Relaxed structures from a DFT study of Si on C's site near the interface of nitrided SiO2 on the polar faces of 4H-SiC

They can include metastable forms and reference structures, such as a clean host or a free molecule. Learned potentials proposed many of the starting structures, and made any amorphous part.

A periodic cell (C82H3N13O62Si123, charge +3, net moment 1 μB), relaxed in HSE06:
283
Lattice="11.0972 0 0 -0.4268 11.089 0 -0.4669 -0.38 26.8402" pbc="T T T"
C 7.996 0.706 0.561
C 2.031 2.074 0.736
C 3.285 7.303 0.736
C 0.197 7.967 0.737
C 10.131 2.946 0.823
C 6.345 6.526 0.778
N 5.014 1.387 0.947
C 1.217 5.073 0.887
N 8.382 8.799 0.918
N 5.413 9.576 0.893
N 10.549 10.981 0.927
N 7.103 3.618 0.999
N 4.201 4.295 1.002
N 9.257 5.838 1.039
N 2.456 10.26 0.973
Si 9.735 1.143 1.321
Si 5.034 7.864 1.297
Si 10.049 9.305 1.328
Si 7.111 10.018 1.265
Si 1.583 0.335 1.37
Si 6.69 1.911 1.359
Si 3.766 2.599 1.371
Si 0.768 3.343 1.437
Si 8.782 4.146 1.446
Si 2.951 5.524 1.443
Si 8.055 7.09 1.419
Si 1.993 8.564 1.361
Si 4.147 10.768 1.373
Si 5.85 4.787 1.453
Si -0.153 6.262 1.495
C 9.694 1.142 3.229
C 5.005 7.782 3.213
C 10.132 9.253 3.238
C 7.14 10.04 3.199
C 1.589 0.388 3.264
C 6.722 1.864 3.256
C 3.725 2.598 3.273
C 0.755 3.341 3.308
C 8.843 4.097 3.316
C 5.869 4.835 3.321
C 2.892 5.57 3.312
C -0.11 6.294 3.345
C 7.991 7.067 3.295
C 2 8.509 3.255
C 4.154 10.742 3.264
Si 8.847 10.499 3.848
Si 6.288 0.149 3.875
Si 3.299 0.876 3.886
Si 0.311 1.611 3.882
Si 8.419 2.361 3.886
Si 5.439 3.096 3.894
Si 2.465 3.834 3.908
Si 10.559 4.566 3.924
Si 7.571 5.338 3.919
Si 4.596 6.07 3.901
Si 1.603 6.794 3.907
Si 9.701 7.548 3.907
Si 6.712 8.309 3.854
Si 3.723 9.015 3.858
Si 0.731 9.752 3.875
C 6.294 0.146 5.787
C 3.308 0.876 5.788
C 0.318 1.609 5.785
C 8.431 2.358 5.787
C 5.45 3.1 5.791
C 2.464 3.835 5.798
C 10.568 4.571 5.811
C 7.58 5.333 5.805
C 4.599 6.068 5.795
C 1.606 6.795 5.801
C 9.707 7.543 5.8
C 6.717 8.292 5.766
C 3.732 9.01 5.771
C 0.743 9.746 5.777
C 8.851 10.491 5.761
Si 1.603 0.376 6.381
Si 9.707 1.119 6.377
Si 6.726 1.87 6.394
Si 3.745 2.601 6.384
Si 0.754 3.335 6.386
Si 8.852 4.089 6.388
Si 5.878 4.831 6.393
Si 2.893 5.563 6.385
Si -0.108 6.307 6.389
Si 7.997 7.059 6.396
Si 5.021 7.791 6.382
Si 2.027 8.521 6.383
Si 10.133 9.267 6.385
Si 7.147 10.005 6.383
Si 4.16 10.733 6.388
C 1.614 0.367 8.289
C 9.712 1.114 8.277
C 6.732 1.877 8.3
C 3.755 2.6 8.275
C 0.759 3.33 8.284
C 8.855 4.093 8.277
C 5.886 4.831 8.294
C 2.9 5.556 8.279
C -0.107 6.31 8.284
C 8.004 7.055 8.304
C 5.029 7.786 8.281
C 2.032 8.514 8.288
C 10.141 9.267 8.29
C 7.153 10 8.292
C 4.165 10.73 8.307
Si 10.121 2.849 8.847
Si -0.094 -0.105 8.892
Si 8.001 0.635 8.893
Si 5.028 1.374 8.898
Si 2.059 2.089 8.864
Si 7.163 3.607 8.916
Si 4.189 4.321 8.882
Si 1.181 5.077 8.852
Si 9.284 5.812 8.895
Si 6.299 6.555 8.912
Si 3.326 7.286 8.866
Si 0.321 8.034 8.89
Si 8.439 8.778 8.912
Si 5.45 9.498 8.906
Si 2.461 10.221 8.912
C 10.116 2.843 10.724
C 1.183 5.074 10.742
C -0.082 -0.096 10.818
C 7.992 0.637 10.803
C 5.034 1.375 10.802
C 2.076 2.072 10.761
C 7.182 3.622 10.845
C 4.212 4.312 10.783
C 9.287 5.812 10.803
C 6.303 6.562 10.838
C 3.342 7.262 10.758
C 0.308 8.032 10.81
C 8.449 8.789 10.826
C 5.446 9.491 10.826
C 2.468 10.182 10.883
Si 0.747 3.314 11.185
Si 9.698 1.133 11.336
Si 2.917 5.529 11.303
Si 1.637 0.363 11.398
Si 6.734 1.898 11.416
Si 3.766 2.608 11.401
Si 8.912 4.093 11.437
Si -0.112 6.297 11.38
Si 8.02 7.061 11.417
Si 5.009 7.769 11.43
Si 2.032 8.402 11.408
Si 10.151 9.283 11.445
Si 7.147 10.003 11.421
Si 4.19 10.745 11.403
Si 5.895 4.843 11.452
C 0.748 3.273 13.008
C 2.892 5.54 13.16
C 9.698 1.136 13.27
C 6.748 1.944 13.297
C 3.762 2.661 13.318
C -0.055 6.369 13.285
C 8.027 7.083 13.299
C 7.122 10.021 13.318
C 4.186 10.812 13.285
C 9.009 4.117 13.398
C 5.921 4.884 13.437
C 4.931 7.773 13.42
C 10.16 9.321 13.384
C 1.648 0.414 13.462
Si 0.31 1.625 13.492
Si 1.711 6.941 13.571
Si 2.359 3.831 13.731
Si 6.319 0.226 13.922
Si 8.469 2.413 13.926
Si -0.216 4.588 13.896
Si 7.707 5.366 13.943
Si 4.5 5.995 13.928
Si 9.727 7.586 13.945
Si 8.805 10.531 13.938
Si 3.385 0.967 13.969
Si 5.476 3.16 13.995
Si 6.73 8.29 13.964
Si 3.824 9.167 13.955
Si 0.693 9.841 14.145
C 1.347 4.269 15.222
N 2.068 7.145 15.255
H 6.716 8.277 15.444
O 8.471 2.183 15.548
O 3.517 9.311 15.525
O 3.66 1.037 15.583
O 7.958 5.441 15.553
O 8.574 10.739 15.559
N 6.332 0.447 15.655
N 9.619 7.656 15.667
N 5.401 3.125 15.758
O 4.012 5.465 15.759
N 0.751 9.459 15.843
H 1.083 3.466 15.917
Si 2.209 5.637 16.064
Si 7.958 0.764 16.193
Si 2.224 8.58 16.203
Si 5.082 1.473 16.288
Si 8.978 6.272 16.492
Si -0.518 8.618 16.73
Si 4.938 4.418 16.798
O 10.233 5.313 16.953
O 5.989 5.335 17.585
Si 0.539 5.895 17.606
O 0.254 7.495 17.61
O 8.132 6.853 17.704
O 2.672 8.28 17.705
O 7.914 0.865 17.759
O 4.904 1.499 17.888
O 3.868 3.855 17.882
O 9.879 9.471 17.885
Si 6.796 6.435 18.506
O 5.881 7.748 18.67
O 0.144 0.586 18.844
O 2.45 1.851 18.833
Si 3.929 2.472 18.782
O 0.892 5.379 19.069
O 1.909 10.292 19.108
Si 7.588 0.347 19.261
Si 2.414 8.767 19.255
Si 9.963 10.344 19.251
O 5.909 10.399 19.275
Si 1.639 0.625 19.479
Si 5.455 8.901 19.738
O 8.464 10.615 19.681
O 7.347 5.836 19.883
O 3.859 8.802 19.946
O 1.384 7.776 20.019
O 7.459 1.694 20.118
O 4.498 2.685 20.247
Si 0.525 6.403 20.29
O 9.986 6.39 20.255
O -0.425 9.759 20.611
O 8.848 3.927 20.799
Si 8.678 5.55 20.784
O 1.488 0.74 21.088
O 6.158 8.533 21.125
Si 7.872 2.726 21.312
O 1.061 5.744 21.62
Si 5.057 2.623 21.773
O 6.474 3.407 21.793
Si 0.191 10.664 21.844
O 7.595 10.462 22.141
O 5.415 1.115 22.226
O 8.439 6.064 22.27
O 8.583 1.891 22.5
Si 6.593 9.253 22.496
O 10.507 0.165 22.705
O 3.933 3.195 22.762
O 1.2 9.91 22.855
Si 8.946 0.385 22.988
Si 1.235 5.826 23.204
O 5.312 9.841 23.27
O 7.326 8.182 23.404
Si 7.653 6.624 23.538
Si 5.256 0.251 23.587
O 2.321 6.954 23.552
O 1.778 4.401 23.684
O 6.312 5.743 23.7
O 3.689 0.224 23.882
O -0.166 6.19 23.87
Si 3.157 3.688 24.088
Si 2 10.377 24.197
O 8.61 0.04 24.548
O 6.12 0.864 24.83
O 4.159 4.704 24.838
O 4.568 7.355 24.804
Si 5.249 5.885 24.889
O 8.547 6.566 24.863
Si 2.977 7.574 24.875
O 2.549 9.102 24.992
O 2.663 2.522 25.09
O 1.469 0.157 25.152
O -0.049 2.216 25.235
Si 10.026 6.081 25.195
O 8.265 2.368 25.377
Si 7.599 0.869 25.524
O 9.913 4.494 25.522
Si 1.415 1.678 25.7
Si 9.72 2.927 25.847
O 6.109 5.855 26.247
O 2.49 6.746 26.186
O -0.36 7.17 26.198
H 0.783 4.704 26.636

A periodic cell (C82H3N13O62Si123, charge +2), relaxed in HSE06:
283
Lattice="11.0972 0 0 -0.4268 11.089 0 -0.4669 -0.38 26.8402" pbc="T T T"
C 8.005 0.705 0.543
C 2.044 2.062 0.729
C 6.348 6.521 0.748
C 3.302 7.291 0.691
C 0.221 7.948 0.682
C 10.146 2.941 0.812
N 5.022 1.382 0.936
C 1.231 5.061 0.878
N 8.389 8.791 0.896
N 5.42 9.571 0.878
N 10.56 10.973 0.91
N 7.111 3.613 0.982
N 4.209 4.288 0.985
N 9.265 5.827 1.016
N 2.466 10.253 0.953
Si 9.745 1.137 1.312
Si 5.04 7.859 1.286
Si 2.007 8.553 1.329
Si 10.061 9.291 1.296
Si 7.118 10.012 1.254
Si 1.592 0.326 1.367
Si 6.698 1.907 1.351
Si 3.776 2.593 1.369
Si 0.781 3.335 1.434
Si 8.791 4.14 1.435
Si 5.857 4.783 1.438
Si 2.961 5.52 1.431
Si 8.061 7.08 1.399
Si 4.154 10.763 1.368
Si -0.145 6.253 1.471
C 9.698 1.138 3.218
C 6.726 1.862 3.244
C 5.006 7.78 3.202
C 2.007 8.502 3.23
C 10.14 9.244 3.211
C 7.144 10.036 3.186
C 1.593 0.384 3.257
C 3.728 2.598 3.265
C 0.76 3.34 3.301
C 8.846 4.094 3.304
C 5.87 4.835 3.305
C 2.897 5.571 3.3
C -0.106 6.294 3.323
C 7.991 7.063 3.277
C 4.157 10.74 3.255
Si 8.852 10.492 3.837
Si 6.292 0.147 3.871
Si 3.302 0.876 3.886
Si 0.314 1.61 3.88
Si 8.421 2.359 3.883
Si 5.442 3.096 3.89
Si 2.469 3.836 3.908
Si 10.561 4.568 3.917
Si 7.571 5.335 3.914
Si 4.598 6.07 3.899
Si 1.605 6.793 3.901
Si 9.702 7.545 3.896
Si 6.712 8.305 3.85
Si 3.723 9.012 3.856
Si 0.736 9.743 3.865
C 8.851 10.488 5.749
C 6.29 0.147 5.777
C 3.304 0.883 5.784
C 0.314 1.617 5.776
C 8.426 2.36 5.78
C 5.448 3.102 5.782
C 2.462 3.844 5.795
C 10.561 4.58 5.8
C 7.57 5.333 5.798
C 4.594 6.072 5.79
C 1.6 6.8 5.795
C 9.7 7.546 5.787
C 6.708 8.291 5.765
C 3.724 9.013 5.769
C 0.74 9.744 5.769
Si 1.595 0.38 6.377
Si 9.702 1.119 6.373
Si 6.721 1.869 6.397
Si 3.744 2.611 6.39
Si 0.748 3.347 6.389
Si 8.845 4.094 6.388
Si 5.865 4.832 6.402
Si 2.89 5.574 6.396
Si -0.116 6.315 6.391
Si 7.991 7.059 6.397
Si 5.008 7.793 6.398
Si 2.021 8.523 6.399
Si 10.131 9.266 6.39
Si 7.143 10.008 6.385
Si 4.156 10.739 6.391
C 1.598 0.379 8.269
C 9.701 1.116 8.26
C 6.719 1.874 8.297
C 3.749 2.619 8.277
C 0.747 3.355 8.28
C 8.84 4.102 8.27
C 5.86 4.832 8.3
C 2.89 5.578 8.286
C -0.121 6.325 8.28
C 7.994 7.055 8.299
C 5.006 7.789 8.302
C 2.019 8.524 8.311
C 10.133 9.27 8.298
C 7.141 10.006 8.288
C 4.155 10.74 8.3
Si 2.049 2.102 8.848
Si 10.104 2.85 8.841
Si -0.108 -0.092 8.902
Si 7.999 0.641 8.909
Si 5.011 1.381 8.914
Si 7.143 3.604 8.913
Si 4.155 4.343 8.923
Si 1.175 5.113 8.866
Si 9.28 5.817 8.91
Si 6.288 6.555 8.915
Si 3.302 7.293 8.924
Si 0.307 8.036 8.924
Si 8.422 8.781 8.91
Si 5.437 9.508 8.918
Si 2.446 10.249 8.916
C 2.06 2.103 10.711
C 10.098 2.848 10.698
C 1.174 5.136 10.739
C -0.099 -0.084 10.817
C 8 0.646 10.816
C 5.002 1.382 10.822
C 7.149 3.611 10.816
C 4.151 4.353 10.846
C 9.286 5.817 10.826
C 6.29 6.552 10.818
C 8.423 8.786 10.813
C 5.431 9.497 10.83
C 3.292 7.291 10.858
C 0.303 8.038 10.869
C 2.439 10.246 10.853
Si 0.741 3.359 11.109
Si 1.603 0.44 11.417
Si 9.718 1.157 11.406
Si 6.713 1.887 11.416
Si 3.715 2.623 11.431
Si 8.878 4.074 11.41
Si 5.872 4.833 11.449
Si 8 7.056 11.412
Si 5.013 7.761 11.448
Si 2.013 8.518 11.409
Si 10.115 9.293 11.43
Si 7.137 10.014 11.428
Si 4.162 10.74 11.426
Si 2.847 5.562 11.467
Si -0.113 6.294 11.468
C 0.747 3.369 12.839
C 9.744 1.18 13.319
C 6.693 1.893 13.291
C 3.698 2.646 13.349
C 8.918 4.061 13.336
C 7.999 7.062 13.29
N 2.012 8.528 13.349
C 7.132 10.016 13.325
C 4.139 10.71 13.335
C 1.629 0.478 13.372
C 5.902 4.838 13.369
C 2.814 5.565 13.437
C 4.974 7.717 13.363
C 10.127 9.309 13.356
C -0.119 6.304 13.457
Si 0.363 1.873 13.84
Si 6.279 0.17 13.923
Si 8.418 2.364 13.912
Si 2.215 3.761 13.87
Si -0.363 4.398 13.882
Si 7.654 5.321 13.882
Si 6.704 8.273 13.944
Si 3.754 8.984 13.901
Si 0.737 9.844 13.878
Si 8.82 10.572 13.938
Si 3.357 0.922 13.957
Si 5.433 3.136 13.973
Si 4.563 5.962 14.045
Si 9.654 7.599 13.973
Si 1.553 6.78 14.085
C 0.75 3.302 15.159
H 6.678 8.26 15.424
O 8.403 2.174 15.55
O 7.894 5.363 15.509
O 3.685 8.782 15.524
O 3.634 0.943 15.593
O 8.579 10.725 15.589
N 6.31 0.404 15.661
N 5.368 3.097 15.732
O 4.506 5.657 15.687
N 9.384 7.729 15.701
N 1.54 7.003 15.88
Si 7.926 0.748 16.189
H 0.735 3.265 16.246
Si 0.766 9.673 16.177
Si 5.065 1.456 16.262
Si 8.925 6.206 16.396
Si 2.537 8.3 16.532
O 10.366 5.434 16.616
Si 4.971 4.466 16.737
Si 9.993 8.681 16.999
Si 0.513 6.308 17.221
O 6.043 5.173 17.736
O 8.214 6.641 17.742
O 7.914 0.84 17.762
O 3.862 3.851 17.794
O 4.926 1.477 17.871
O -0.157 7.646 17.852
O 3.014 7.986 18.004
O 9.215 9.416 18.202
O 0.397 0.141 18.561
O 1.129 5.659 18.581
Si 6.855 6.306 18.555
O 2.486 1.755 18.743
Si 3.934 2.49 18.7
O 6.019 7.684 18.717
O 2.222 10.195 19.212
Si 7.661 0.472 19.309
Si 9.904 10.362 19.341
Si 1.785 0.465 19.385
O 6.197 10.31 19.407
Si 2.669 8.661 19.459
Si 5.684 8.816 19.833
O 9.144 0.175 19.875
O 7.435 5.783 19.948
O 7.287 1.824 20.087
O 10.149 6.169 20.143
Si 0.685 6.315 20.062
O 1.506 7.75 20.114
O 4.45 2.702 20.197
O 4.098 8.755 20.177
O -0.489 9.719 20.664
Si 8.792 5.514 20.796
O 1.423 0.707 20.942
O 8.877 3.892 20.916
O 6.416 8.386 21.188
Si 7.807 2.743 21.337
O 1.194 5.585 21.407
Si 5.028 2.601 21.712
O 6.417 3.432 21.827
Si 0.187 10.68 21.826
O 7.764 10.354 22.145
O 5.415 1.09 22.153
O 8.568 6.182 22.231
O 8.488 1.834 22.488
Si 6.726 9.194 22.544
O 10.571 0.265 22.718
O 3.89 3.104 22.716
O 1.238 9.951 22.804
Si 8.992 0.379 22.985
Si 1.279 5.75 23.02
O 5.407 9.841 23.192
O 2.335 6.891 23.438
Si 5.312 0.234 23.524
Si 7.742 6.607 23.538
O 1.795 4.352 23.6
O 7.378 8.167 23.558
O 6.409 5.707 23.671
O -0.112 6.127 23.734
O 3.756 0.164 23.868
Si 3.168 3.65 24.044
Si 2.041 10.351 24.168
O 8.65 0.037 24.544
O 4.579 7.309 24.649
O 4.208 4.666 24.742
O 6.166 0.863 24.767
Si 5.29 5.859 24.816
O 8.642 6.478 24.846
Si 2.986 7.502 24.779
O 2.533 9.025 24.914
O 1.532 0.13 25.141
O 2.671 2.516 25.08
Si 10.144 6.037 25.116
O -0.034 2.147 25.226
O 8.297 2.372 25.357
Si 7.626 0.872 25.505
O 10.032 4.458 25.485
Si 1.441 1.649 25.696
Si 9.761 2.906 25.837
O 2.563 6.695 26.129
O -0.276 7.14 26.131
O 6.094 5.876 26.208
H 0.806 4.684 26.63

A periodic cell (C82H3N13O62Si123, charge +1, net moment 1 μB), relaxed in HSE06:
283
Lattice="11.0972 0 0 -0.4268 11.089 0 -0.4669 -0.38 26.8402" pbc="T T T"
C 8.002 0.709 0.547
C 2.043 2.067 0.73
C 3.302 7.293 0.69
C 0.22 7.951 0.68
C 10.145 2.944 0.812
C 6.348 6.523 0.75
N 5.022 1.385 0.938
C 1.231 5.065 0.877
N 8.389 8.794 0.896
N 5.42 9.573 0.879
N 10.559 10.977 0.91
N 7.11 3.616 0.983
N 4.209 4.292 0.986
N 9.264 5.83 1.016
N 2.466 10.257 0.955
Si 9.745 1.14 1.314
Si 5.04 7.861 1.288
Si 2.007 8.556 1.329
Si 10.061 9.294 1.297
Si 7.118 10.015 1.258
Si 1.592 0.33 1.368
Si 6.697 1.91 1.355
Si 3.775 2.596 1.371
Si 0.78 3.339 1.435
Si 8.79 4.143 1.437
Si 5.857 4.785 1.441
Si 2.961 5.523 1.432
Si 8.06 7.083 1.401
Si 4.155 10.766 1.37
Si -0.145 6.256 1.47
C 9.699 1.141 3.217
C 6.727 1.865 3.245
C 5.008 7.783 3.202
C 2.008 8.504 3.228
C 10.142 9.246 3.21
C 7.145 10.039 3.187
C 1.594 0.387 3.256
C 3.729 2.601 3.265
C 0.761 3.343 3.3
C 8.847 4.097 3.304
C 5.871 4.838 3.306
C 2.898 5.573 3.3
C -0.105 6.297 3.321
C 7.992 7.066 3.277
C 4.158 10.742 3.256
Si 8.854 10.495 3.84
Si 6.293 0.15 3.874
Si 3.303 0.879 3.888
Si 0.315 1.613 3.881
Si 8.423 2.362 3.885
Si 5.444 3.099 3.893
Si 2.47 3.839 3.91
Si 10.562 4.571 3.918
Si 7.572 5.338 3.917
Si 4.599 6.073 3.902
Si 1.606 6.796 3.902
Si 9.704 7.547 3.898
Si 6.714 8.308 3.854
Si 3.725 9.015 3.858
Si 0.738 9.746 3.867
C 8.854 10.49 5.748
C 6.293 0.149 5.776
C 3.308 0.885 5.783
C 0.317 1.619 5.774
C 8.429 2.363 5.779
C 5.451 3.105 5.782
C 2.465 3.847 5.794
C 10.564 4.583 5.798
C 7.574 5.337 5.798
C 4.597 6.075 5.79
C 1.603 6.802 5.794
C 9.703 7.549 5.786
C 6.711 8.294 5.765
C 3.727 9.015 5.768
C 0.743 9.746 5.767
Si 1.599 0.382 6.38
Si 9.706 1.122 6.377
Si 6.724 1.871 6.402
Si 3.748 2.613 6.393
Si 0.751 3.35 6.391
Si 8.849 4.097 6.393
Si 5.869 4.835 6.406
Si 2.893 5.576 6.4
Si -0.113 6.318 6.395
Si 7.995 7.061 6.402
Si 5.011 7.796 6.403
Si 2.024 8.524 6.403
Si 10.134 9.268 6.395
Si 7.146 10.01 6.389
Si 4.159 10.741 6.395
C 1.603 0.381 8.266
C 9.706 1.119 8.258
C 6.724 1.876 8.296
C 3.756 2.621 8.273
C 0.751 3.357 8.275
C 8.844 4.105 8.27
C 5.866 4.835 8.299
C 2.895 5.58 8.284
C -0.117 6.328 8.28
C 8 7.058 8.299
C 5.011 7.791 8.301
C 2.023 8.526 8.308
C 10.138 9.272 8.296
C 7.146 10.009 8.287
C 4.159 10.741 8.298
Si 2.054 2.105 8.848
Si 10.109 2.852 8.844
Si -0.103 -0.09 8.906
Si 8.005 0.643 8.913
Si 5.016 1.382 8.917
Si 7.149 3.607 8.918
Si 4.162 4.345 8.926
Si 1.18 5.116 8.869
Si 9.285 5.82 8.916
Si 6.293 6.558 8.922
Si 3.305 7.296 8.932
Si 0.313 8.038 8.932
Si 8.428 8.784 8.916
Si 5.442 9.51 8.923
Si 2.451 10.249 8.922
C 2.067 2.107 10.702
C 10.103 2.85 10.697
C 1.18 5.136 10.736
C -0.093 -0.081 10.812
C 8.007 0.648 10.815
C 5.008 1.382 10.819
C 7.156 3.613 10.816
C 4.161 4.355 10.841
C 9.293 5.818 10.826
C 6.298 6.556 10.819
C 8.431 8.79 10.811
C 5.437 9.499 10.827
C 2.445 10.244 10.847
C 3.296 7.294 10.857
C 0.308 8.039 10.867
Si 0.749 3.36 11.111
Si 1.612 0.442 11.418
Si 9.726 1.158 11.412
Si 6.719 1.888 11.42
Si 3.722 2.626 11.429
Si 8.885 4.076 11.419
Si 8.01 7.062 11.42
Si 2.013 8.52 11.435
Si 10.125 9.297 11.442
Si 7.143 10.015 11.432
Si 4.165 10.739 11.431
Si 5.881 4.837 11.456
Si 2.855 5.563 11.47
Si -0.105 6.295 11.477
Si 5.017 7.763 11.456
C 0.753 3.366 12.838
C 1.639 0.479 13.339
C 9.751 1.182 13.32
C 6.7 1.893 13.292
C 3.708 2.648 13.34
C 8.925 4.062 13.341
C 8.014 7.071 13.292
N 2.012 8.523 13.34
C 7.137 10.019 13.322
C 4.144 10.707 13.331
C 5.915 4.842 13.37
C 2.827 5.558 13.422
C -0.109 6.299 13.448
C 4.98 7.722 13.366
C 10.137 9.316 13.351
Si 0.381 1.864 13.84
Si 6.279 0.168 13.924
Si 3.358 0.922 13.944
Si 8.426 2.365 13.917
Si 2.225 3.761 13.863
Si -0.353 4.399 13.885
Si 7.669 5.334 13.894
Si 6.712 8.276 13.947
Si 3.741 8.979 13.911
Si 0.737 9.858 13.935
Si 8.829 10.569 13.94
Si 5.441 3.14 13.973
Si 4.569 5.965 14.044
Si 9.676 7.609 13.986
Si 1.563 6.758 14.107
C 0.765 3.301 15.154
H 6.688 8.268 15.425
O 7.919 5.402 15.513
O 3.633 8.771 15.516
O 3.644 0.962 15.574
O 8.402 2.178 15.553
O 8.564 10.73 15.579
N 6.31 0.407 15.662
N 5.377 3.099 15.731
O 4.528 5.653 15.679
N 9.432 7.754 15.703
N 1.589 6.9 15.868
Si 7.926 0.747 16.188
H 0.754 3.262 16.241
Si 0.801 10.02 16.207
Si 5.063 1.46 16.258
Si 8.955 6.249 16.408
Si 2.375 8.374 16.466
O 10.37 5.433 16.623
Si 4.977 4.469 16.733
Si 10.16 8.745 16.942
Si 0.559 6.286 17.188
O 6.052 5.162 17.735
O 8.216 6.65 17.75
O 7.916 0.833 17.764
O 3.866 3.856 17.792
O -0.075 7.645 17.811
O 4.909 1.479 17.868
O 2.903 8.061 17.943
O 9.322 9.407 18.176
Si 6.857 6.308 18.544
O 1.127 5.63 18.579
O 0.316 0.294 18.699
Si 3.932 2.5 18.703
O 5.998 7.67 18.71
O 2.478 1.793 18.803
O 2.143 10.227 19.25
Si 7.622 0.44 19.297
Si 1.747 0.519 19.446
Si 2.599 8.685 19.411
O 6.12 10.31 19.372
Si 9.893 10.36 19.357
Si 5.623 8.811 19.802
O 9.057 0.057 19.908
O 7.421 5.781 19.949
Si 0.675 6.311 20.033
O 7.279 1.8 20.086
O 10.137 6.159 20.133
O 1.475 7.75 20.109
O 4.039 8.748 20.126
O 4.477 2.716 20.195
O -0.482 9.729 20.687
Si 8.785 5.499 20.777
O 8.871 3.873 20.896
O 1.451 0.727 21.03
O 6.347 8.406 21.173
Si 7.811 2.72 21.326
O 1.181 5.59 21.397
Si 5.035 2.596 21.709
O 6.431 3.412 21.84
Si 0.191 10.674 21.851
O 5.404 1.079 22.157
O 8.563 6.147 22.227
O 7.732 10.336 22.181
O 8.496 1.816 22.482
Si 6.682 9.179 22.538
O 10.561 0.236 22.75
O 3.899 3.103 22.718
O 1.226 9.927 22.84
Si 8.982 0.361 22.995
Si 1.275 5.756 23.002
O 5.378 9.831 23.219
O 2.328 6.898 23.438
Si 5.298 0.233 23.532
Si 7.733 6.582 23.524
O 7.332 8.131 23.532
O 1.799 4.36 23.587
O 6.41 5.667 23.682
O -0.11 6.125 23.733
O 3.743 0.174 23.886
Si 3.164 3.648 24.036
Si 2.039 10.344 24.185
O 8.646 0.038 24.562
O 4.579 7.292 24.643
O 6.159 0.867 24.771
O 4.202 4.654 24.754
Si 5.288 5.843 24.819
O 8.64 6.487 24.834
Si 2.988 7.498 24.777
O 2.553 9.025 24.931
O 2.658 2.518 25.073
Si 10.14 6.041 25.108
O 1.53 0.124 25.163
O -0.04 2.148 25.229
O 8.289 2.377 25.361
Si 7.618 0.877 25.508
O 10.025 4.462 25.484
Si 1.436 1.649 25.698
Si 9.755 2.909 25.836
O 2.564 6.692 26.129
O -0.281 7.142 26.129
O 6.093 5.872 26.212
H 0.806 4.687 26.628
